Computed values

Calculations on InB3P3As (#8) (at 4 GPa) with hybrid DFT (HSE06) (remark: doubtful) yield a calculated band-gap energy of 0.5 eV.

Calculations on HfZr3STe7 (P3m1) (+0.8% biaxial strain in the (0001) plane) with HSE06+D3(BJ) yield a calculated band-gap energy of 0.0 eV.

With OFR2, we obtain for C2N2S (#61) a calculated band-gap energy of 3.7 eV.

Calculations on ZnTiBr6 (#148) with SCAN0 yield a calculated band-gap energy of 2.9 eV.